First-principles data

Formula; System; Theory; Remark; Volume of migration, defined as +∂Em/∂p [Å^3]; Biaxial strain sensitivity of the activation energy for migration, (001) plane, tension positive [meV/%]; min. dE_m/dε over orientations (uniaxial stress ∥ [110], tensile ε > 0) [meV/%]; Highest change in migration barrier per unit tensile strain over all orientations, uniaxial stress along [110] [meV/%]
Ge; migration of the Ta interstitial, path: the lowest for long-range travel, charge +2; DFT (PBEsol); the same calculation in r2SCAN missed its lab check; 15.4; -76; -50; -24